Simulation summary

[r²SCAN+rVV10] La₂O₆S (space group #15): net magnetic moment = 0.0 μB/atom
[DFT (r2SCAN)] fergusonite LuNbO₄: highest vibration at Γ, without the longitudinal shift = 812 cm⁻¹, strongest Raman line between 120 and 400 cm⁻¹ = 324 cm⁻¹, scattering efficiency of the strongest Raman line between 120 and 400 cm⁻¹ = 274.1 10⁻⁹ per cm and steradian, scattering efficiency of all the Raman lines between 120 and 400 cm⁻¹, longitudinal ones aside = 615.9 10⁻⁹ per cm and steradian, share of the strongest Raman line between 120 and 400 cm⁻¹ in the area of all above 50 cm⁻¹, longitudinal ones aside = 19 %
[DFT (r2SCAN)] Rb2ZrV2O8 (space group P-3): hole mass in the heaviest direction = 16.68 mₑ, holes' distance to the next band at their edge = 0.21 eV, electrons' least distance to the next band, among the states near their edge = 0.00 eV, holes' least distance to the next band, among the states near their edge = 0.00 eV
[DFT (r2SCAN)] AsTeTh (space group #129): density = 8.68 g/cm³, energy above competing phases = 11 meV/atom, cohesive energy = 5.05 eV/atom, states at Fermi level = 0.22 per eV per atom
[DFT (r2SCAN)] ILiTl (space group #129): volume = 30 Å³/atom
[DFT (r2SCAN)] Cu₂PrSi₂ (space group #139): density = 6.49 g/cm³, energy above competing phases = -71 meV/atom, states at Fermi level = 0.24 per eV per atom
[DFT (r2SCAN)] GePdY (space group #44): net magnetic moment = 0.0 μB/atom
[r²SCAN+rVV10] Ag3PO4 (space group P-43n): density = 6.49 g/cm³, energy above competing phases = 10 meV/atom, cohesive energy = 4.30 eV/atom; vs experiment: density 6.37 g/cm³ (cubic, 298 K)
[r²SCAN+rVV10] Al₄C₄Zr (space group #164): width of the hyperbolic range of photon energy = 0.00 eV, plasmonic quality −ε1/ε2 at 633 nm = 0.00
[DFT (r2SCAN)] PSSe₂Tl (space group #71): volume = 28 Å³/atom
[DFT (r2SCAN)] fergusonite CeNbO₄: density = 6.03 g/cm³, energy above competing phases = -74 meV/atom, cohesive energy = 7.01 eV/atom
[PET-OMAD, anharmonic (SCPH), static frequency at 300 K, on a structure that the potential relaxed and DFT didn't] WNiB2 (space group Pnma), temperature: 300: static frequency of the lowest optical mode at Γ at 300 K by SCPH in a learned potential = 93 cm⁻¹
[r²SCAN+U] layered LiO₂V: density = 4.17 g/cm³, energy above competing phases = -33 meV/atom; vs experiment: density 4.4 g/cm³
[r²SCAN+rVV10] Ag₂HgSnTe₄ (space group #82): net magnetic moment = 0.0 μB/atom
[DFT-PBEsol] HSr (space group #164): phonon-limited resistivity at 300 K = 53 μΩ cm
[r²SCAN+rVV10] Bi₃CuLi₂Rh₃ (space group #193): volume = 17 Å³/atom
[DFT (r2SCAN)] Ca₆Ni₂Si (space group #164): net magnetic moment = 0.0 μB/atom
[DFT (r2SCAN)] KCuZrS3 (space group Cmcm): density = 3.71 g/cm³, cohesive energy = 4.71 eV/atom
[hybrid DFT (HSE06)] WOBr2Cl2 (space group C2/m): theoretical least direct gap = 1.92 eV
[DFT (r2SCAN)] Ge₅Rh₉Y₄ (space group #166): volume = 17 Å³/atom
[r²SCAN+rVV10] BaBrI (space group #160): volume = 45 Å³/atom
[r²SCAN+rVV10] O₇P₂Sn (space group #148): net magnetic moment = 0.0 μB/atom
[DFT (r2SCAN)] NaBeF3 (space group R-3c): electronic permittivity = 1.78
[r²SCAN+rVV10] Ac₂ClNi₂ (space group #187): theoretical band gap = 0.0 eV
[DFT (r2SCAN)] LuO₄Sb (space group #13): formation energy = -2.6 eV/atom
[vdW-DF-cx] HLiRh (space group #123): formation energy = -0.1 eV/atom
[r²SCAN+rVV10] BaCu₂KP₂ (space group #164): net magnetic moment = 0.0 μB/atom
[hybrid DFT (HSE06)] CdCl (space group #12): theoretical least direct gap = 3.02 eV
[DFT (LDA)] B₄CMo₅ (space group #115): depth of absorption at 30.4 nm by TDDFT = 8.5 nm, depth of absorption at 58.4 nm by TDDFT = 6.0 nm, reflectance at 30.4 nm by TDDFT = 2.3 %, reflectance at 58.4 nm by TDDFT = 34.6 %
[DFT (r2SCAN)] Heusler InPd₂Y: phonon-limited resistivity at 300 K along the best direction in r2SCAN = 22.10 μΩ cm, ratio of the highest to the lowest resistivity by direction in r2SCAN = 1, phonon-limited resistivity at 77 K by Ziman's formula in r2SCAN = 4.99 μΩ cm, rise of the phonon-limited resistivity with temperature at 300 K in r2SCAN = 0.34 % per K, Drude lifetime of the electrons at 300 K in r2SCAN = 6.3 fs, plasma energy in r2SCAN = 5.91 eV
[DFT (r2SCAN)] BrScTe (space group #59): hole mass in the heaviest direction = 20.29 mₑ, holes' distance to the next band at their edge = 0.90 eV, electrons' least distance to the next band, among the states near their edge = 0.00 eV, holes' least distance to the next band, among the states near their edge = 0.71 eV, mean hole mass within the layers in r2SCAN = 0.27 mₑ
[r²SCAN+rVV10, from the Fermi surface] Bi₁₃I₆Ni₄ (space group #71): mean plasma frequency = 2.38 eV